Calculated properties

compound; case; method; remark; shortest bond length of the O atom, to Ti [Å]; atoms-in-molecules (AIM) net charge on the oxygen atom [e]
interstitial O in a stack of monoclinic HfO2(010) between TiN(001) electrodes with 7.5 more O per nm²; 2.4 Å inside the electrode from interface 1, 9.4×10¹³ per cm²; r2SCAN; "one site in one model; the defect moves or rebonds away from this site"; 2.09; -1.41